First-principles data

ωB97X-D3(BJ) run on gas-phase protolysis Ir(CH2CHCHCH2)Cp + N2H4 → Ir(CH2CHCHCH2)(NH2NH) + CpH finished: Ir-C distance (reacting bond in the first reactant) = 2.19 Å, Ir-C Mayer bond order (reacting bond in the first reactant) = 2.16, Hirshfeld charge on the Ir in the first reactant = 0.15 e, H-N distance (reacting bond in the second reactant) = 1.02 Å, H-N Mayer bond order (reacting bond in the second reactant) = 0.99